Simulation summary

(100)-oriented RaSr$_{2}$F$_{6}$ surface in I4/mmm, 4.2 Å thick film by HSE12 → ionization potential 8.6 eV
(101)-oriented AcOBr surface in P4/nmm, 11.1 Å thick film by r2SCAN+D3(BJ)-ATM → ionization potential 4.4 eV
Y2S2Se in Immm, (010) surface, 10.7 Å film by DFT-PBEsol → ionization potential 5.7 eV
(100)-oriented Cd$_{2}$SnGeAs$_{4}$ surface in I$\bar{4}$2m, 8.8 Å thick film by DFT (LDA) → ionization potential 4.9 eV
(11$\bar{2}$0)-oriented ordered Cs$_{0.8}$K$_{0.2}$H surface in R$\bar{3}$m, 8.6 Å thick film by DFT-PBEsol → ionization potential 3.0 eV
In3Al2P3Sb2 in R3m, (11-20) surface, 4.2 Å film by DFT-r2SCAN → ionization potential 5.5 eV
(100)-oriented Mg$_{2}$MnSe$_{3}$ surface in Imm2, 4.2 Å thick film by HSE12 (remark: not the ground state) → ionization potential 6.7 eV
Sb3AsS6 in Pmc21, sheet, 2 layers by r2SCAN+D3(BJ) (remark: doubtful) → ionization potential 5.7 eV
InAlPSb in Cc, (010) surface, 8.5 Å film by DFT-HSE06 → ionization potential 5.4 eV
Sb$_{2}$S$_{2}$Te in R$\bar{3}$m, 2D form, 2 monolayers by rMS-RPBEl → ionization potential 5.7 eV
BeZn2Te3, (100) film, about 8 Å thick ({110} on the underlying cubic axes), with S for the outermost Te by DFT-HSE06 → ionization potential 5.9 eV
(100)-oriented AgNbSe3 surface in Cmcm, no. 63, d_slab = 3.5 Å by GAM → ionization potential 5.7 eV
(100)-oriented GdZnAsO surface in P4/nmm, 3.9 Å thick film by DFT-PBEsol → ionization potential 4.2 eV
NaPrTiO4 in P4/nmm, (100) surface, 3.7 Å film by r2SCAN+SOC → ionization potential 3.2 eV
(100)-oriented Na$_{4}$OI$_{2}$ surface in I4/mmm, 9.3 Å thick film by DFT-PBEsol → ionization potential 4.5 eV
PbTe in P63/mmc, (11-20) surface, 9.0 Å film by DFT (LDA) → ionization potential 4.6 eV [experiment: PbTe (Fm-3m): ionisation energy = 4.9 eV (photoemission threshold)]
(100)-oriented ordered In$_{0.6}$Ga$_{0.4}$Sb surface in I$\bar{4}$m2, 6.7 Å thick film by DFT (LDA) → ionization potential 4.7 eV
YClBr$_{2}$ in C2/m, 2D form, 3 monolayers by HISS → ionization potential 8.8 eV
Ga3Al2SbN3As3 in P31m, (10-10) surface, 5.1 Å film by DFT-r2SCAN → ionization potential 4.6 eV
(110)-oriented La$_{3}$NPBi surface in P2$_{1}$/m, 7.7 Å thick film by DFT-r2SCAN → ionization potential 3.6 eV
(11$\bar{2}$0)-oriented La$_{2}$ZnCrO$_{6}$ surface in R$\bar{3}$, 11.1 Å thick film by HSEsol → ionization potential 6.4 eV
TiSn4S5Se5, neutral S-on-Se antisite (site 5 of 5) in a sheet, 30-atom cell by DFT-HSE06 (remark: doubtful) → ionization potential 6.6 eV
(010)-oriented Pb$_{3}$Sn$_{2}$Se$_{5}$ surface in Immm, 9.1 Å thick film by r2SCAN+rVV10 → ionization potential 4.4 eV
AsP in R$\bar{3}$m, 2D form, thickness 1 layer by r2SCAN+D3(BJ) (remark: doubtful) → ionization potential 5.9 eV
MnNbO4 in I-4m2, (100) surface, 3.9 Å film by DFT-PBEsol → ionization potential 6.4 eV
(010)-oriented K$_{2}$HSBr surface in P2$_{1}$/m, 9.6 Å thick film by DFT-HSE06 → ionization potential 5.6 eV
BaSrZnP2 in Cmc21, (110) surface, 8.2 Å film by DFT-HSE06 → ionization potential 3.2 eV
WMo$_{3}$Se$_{4}$Te$_{4}$, neutral molybdenum-on-selenium antisite (site 3 of 4) in a sheet, 72 atoms per supercell by DFT-PBEsol (remark: doubtful) → ionization potential 4.5 eV
(010)-oriented InAl$_{3}$As$_{3}$Sb surface in Cm, 10.4 Å thick film by DFT (LDA) → ionization potential 5.2 eV
Te$_{2}$As$_{2}$Se, neutral tellurium-on-selenium antisite in a sheet, 60 atoms per supercell by DFT (LDA) → ionization potential 5.0 eV
(010)-oriented YScInN$_{3}$ surface in Pmmn, 11.8 Å thick film by SCAN+rVV10 → ionization potential 4.0 eV
(100)-oriented CsCaBr$_{3}$ surface in Cmcm, 4.3 Å thick film by HSE12s → ionization potential 7.8 eV